1. AlN(0001) with 75% NH2 and 25% NH3 on the top-layer Al sites, surface Al atom (bonded to 3 N, and to F of the adsorbate; 1.9 Å below the adsorbate-free surface's top heavy atom) beside reacted XeF2 (split into Xe (with no bond to the surface), F (with no bond to the surface) and F (on Al)), coverage 1.00 per nm²: r²SCAN on r²SCAN+rVV10 geometries (remark: the slab has an unscreened polarization field; other products may be lower) ground-state Bader charge of Al 2.43 e, Bader charge of Al with the core hole (hole charge included) 2.78 e
2. bare α-Al2O3 (0001) substrate, surface Al atom (bonded to 3 O, and to O of the adsorbate; 0.3 Å above the adsorbate-free surface's top heavy atom) beside intact adsorbed MoOCl4, coverage 0.73 per nm²: r²SCAN on r²SCAN+rVV10 geometries (remark: partly dissociated, with a bond stretched by over 18%; a bond of the surface opens) ground-state Bader charge of Al 2.48 e, Bader charge of Al with the core hole (hole charge included) 2.97 e
3. bare, unpassivated (110) RuAl, surface Al atom (bonded to 6 Ru and 2 Al, and to O of the adsorbate; level with the adsorbate-free surface's top heavy atom; one of 2 alike) beside reacted H2O2 (split into 2 × OH (on Al and Ru)), coverage 1.00 per nm²: r²SCAN on r²SCAN+rVV10 geometries (remark: other products may be lower) ground-state Bader charge of Al 1.99 e, Bader charge of Al with the core hole (hole charge included) 0.83 e